Crystal & Symmetry & Case & Theory & Remark & Result \\
\hline
SmPd₂Ga₂ & I4/mmm & - & r2SCAN+rVV10 & - & DOS near E_F (about ±0.2 eV) 1.228 states/eV per atom; DOS spin polarization near E_F 64.11 %; maximum site-projected spin moment 5.359 Bohr magnetons \\
CuTlAl & Fmmm & - & AM05 & - & DOS near E_F (about ±0.2 eV) 0.376 states/eV per atom \\
HfTi₃Si₃Ge & Pm & -1% uniaxial strain along [001] & DFT-PBE & - & DOS near E_F (about ±0.2 eV) 0.298 states/eV per atom; strain energy 0.741 meV per atom; uniaxial tensile stress (negative in compression) -1.576 GPa \\
tetragonal LaC2 & I4/mmm & +1.6% uniaxial strain along [001] & DFT (r2SCAN) & - & DOS near E_F (about ±0.2 eV) 0.338 states/eV per atom; mean Fermi velocity ⟨v_F⟩ 7.375 10⁵ m/s; strain energy 4.401 meV per atom; uniaxial tensile stress (negative in compression) 4.971 GPa \\
In5Sn & R32 & +2% biaxial strain in the (0001) plane & PBE+SOC & doubtful: the k-mesh, or the interpolation on it, may be too coarse & DOS near E_F (about ±0.2 eV) 0.519 states/eV per atom \\
Cu2AsBr & P3m1 & -3% uniaxial strain along [11-20] & DFT-PBEsol & - & DOS near E_F (about ±0.2 eV) 0.325 states/eV per atom; mean Fermi velocity ⟨v_F⟩ 5.382 10⁵ m/s; strain energy 1.121 meV per atom; uniaxial tensile stress (negative in compression) -0.628 GPa \\
NbAl & P6̄m2 & - & rSCAN & - & DOS near E_F (about ±0.2 eV) 0.577 states/eV per atom; mean Fermi velocity ⟨v_F⟩ 5.289 10⁵ m/s \\
Ti₂AlN₃ & P3̄m1 & at 8 GPa & DFT (r2SCAN) & - & DOS near E_F (about ±0.2 eV) 0.248 states/eV per atom \\
Ti₄CN₃ & R3̄m & +3% biaxial strain in the (0001) plane, other dimensions held & DFT-PBEsol & - & DOS near E_F (about ±0.2 eV) 0.394 states/eV per atom; strain energy 34.45 meV per atom; direction-averaged in-plane stress σ_ip (positive for tension) 18.42 GPa \\
V2AlC MAX phase & P63/mmc & - & DFT (LDA) & - & DOS near E_F (about ±0.2 eV) 0.540 states/eV per atom \\
AuVO₂ & R3̄m & - & PBE+U & - & DOS near E_F (about ±0.2 eV) 0.423 states/eV per atom; mean Fermi velocity ⟨v_F⟩ 3.579 10⁵ m/s; DOS spin polarization near E_F 88.44 %; maximum site-projected spin moment 1.102 Bohr magnetons \\
ordered Sn₀.₅Ge₀.₅ & I4̄m2 & -1% biaxial strain in the (110) plane & DFT-PBEsol & - & DOS near E_F (about ±0.2 eV) 0.452 states/eV per atom; mean Fermi velocity ⟨v_F⟩ 12.35 10⁵ m/s \\